Simulation summary

compound; symmetry; functional; remark; formation energy [eV per atom]; observed
2H-AsGa; -; PET-OMat-S (machine-learned potential); -; -0.3; AsGa (F-43m): formation enthalpy -71 kJ/mol, or -0.368 eV/atom (298 K)
Zn4TeSe3; P-43m; GGA-PBE; -; -0.6; -
AlC₄Hf₆Si; P6̄m2, #187; GGA-PBEsol; -; -0.9; -
AgNiO₄P; Pnma, #62; PBE+U; -; -1.8; -
Al₂Ge₂La; P3̄m1, #164; GGA-PBEsol; -; -0.5; -
D019 InTi₃; -; r²SCAN; -; -0.2; -
BIn₂N₄Sc; P3m1, #156; GGA-PBE; doubtful: it includes the strain energy of another functional's geometry; -0.4; -
As₃CuMg₄; P6̄m2, #187; PET-OMAD-S (machine-learned potential); -; -0.2; -